magnesium silver germanide Mg₂AgGe (space group #123) / DFT-r2SCAN / reflection dip wavelength λ_dip: 480 nm / reflectance at the local minimum of the reflection spectrum: 69 %
lanthanum nickel indium boride La₄Ni₂InB₆ (space group #166) / DFT-r2SCAN / reflection dip wavelength λ_dip: 690 nm / reflectance at the local minimum of the reflection spectrum: 48 %
Ba2Pd4BiSb3 (space group P-4m2) / r2SCAN+rVV10 / reflection dip wavelength λ_dip: 480 nm / reflectance at the local minimum of the reflection spectrum: 22 %
Fe-Rh-Pt compound Fe₅Rh₂Pt (space group #139) / DFT-r2SCAN / reflection dip wavelength λ_dip: 570 nm / reflectance at the local minimum of the reflection spectrum: 54 %
CaNbN2 (space group R-3m) / DFT-r2SCAN / reflection dip wavelength λ_dip: 670 nm / reflectance at the local minimum of the reflection spectrum: 18 %
chromium uranium sulfide CrUS₃ (space group #62) / DFT-r2SCAN / reflection dip wavelength λ_dip: 560 nm / reflectance at the local minimum of the reflection spectrum: 24 %
La-Ag compound LaAg (space group #62) / DFT-r2SCAN / reflection dip wavelength λ_dip: 400 nm / reflectance at the local minimum of the reflection spectrum: 41 %
La-Sn compound La₃Sn (space group #221) / DFT-r2SCAN / reflection dip wavelength λ_dip: 470 nm / reflectance at the local minimum of the reflection spectrum: 50 %
scandium gold tin nitride Sc₄AuSnN (space group #63) / DFT-r2SCAN / reflection dip wavelength λ_dip: 630 nm / reflectance at the local minimum of the reflection spectrum: 45 %
calcium gold silicide CaAu₂Si₂ (space group #139) / DFT-r2SCAN / reflection dip wavelength λ_dip: 610 nm / reflectance at the local minimum of the reflection spectrum: 40 %
La-Y-Au compound La₅YAu₆ (space group #71) / DFT-r2SCAN / reflection dip wavelength λ_dip: 720 nm / reflectance at the local minimum of the reflection spectrum: 56 %
Nb-W-Zn compound NbWZn₄ (space group #216) / DFT-r2SCAN / reflection dip wavelength λ_dip: 620 nm / reflectance at the local minimum of the reflection spectrum: 49 %
barium magnesium arsenide BaMgAs₂ (space group #42) / r2SCAN+rVV10 / reflection dip wavelength λ_dip: 550 nm / reflectance at the local minimum of the reflection spectrum: 27 %
La6Sn2NF (space group Fm-3m) / r2SCAN+rVV10 / reflection dip wavelength λ_dip: 460 nm / reflectance at the local minimum of the reflection spectrum: 42 %
barium tantalum vanadium oxide Ba₄Ta₃VO₁₂ (space group #229) / r2SCAN+U / reflection dip wavelength λ_dip: 590 nm / reflectance at the local minimum of the reflection spectrum: 4 %
Rb2CdGaSb2 (space group Ibam) / r2SCAN+rVV10 / reflection dip wavelength λ_dip: 530 nm / reflectance at the local minimum of the reflection spectrum: 40 %
Mg3Ag2Au2 (space group C2/m) / DFT-r2SCAN / reflection dip wavelength λ_dip: 600 nm / reflectance at the local minimum of the reflection spectrum: 72 %
La-Ni-Rh-Ir compound La₆NiRhIr₂ (space group #146) / DFT-r2SCAN / reflection dip wavelength λ_dip: 650 nm / reflectance at the local minimum of the reflection spectrum: 46 %
Sc3NiIr2Sn3 (space group P-62m) / DFT-r2SCAN / reflection dip wavelength λ_dip: 530 nm / reflectance at the local minimum of the reflection spectrum: 45 %
CaCuZn4 (space group Pmma) / DFT-r2SCAN / reflection dip wavelength λ_dip: 560 nm / reflectance at the local minimum of the reflection spectrum: 63 %
LaIr2Ge2 (space group I4/mmm) / DFT-r2SCAN / reflection dip wavelength λ_dip: 490 nm / reflectance at the local minimum of the reflection spectrum: 41 %
tin niobium telluride SnNbTe₂ (space group #187) / r2SCAN+rVV10 / reflection dip wavelength λ_dip: 420 nm / reflectance at the local minimum of the reflection spectrum: 39 %
Sc-Mg-Pd-Al compound ScMgPd₂Al₂ (space group #164) / DFT-r2SCAN / reflection dip wavelength λ_dip: 520 nm / reflectance at the local minimum of the reflection spectrum: 44 %
V2IrC (space group R3m) / DFT-r2SCAN / reflection dip wavelength λ_dip: 500 nm / reflectance at the local minimum of the reflection spectrum: 61 %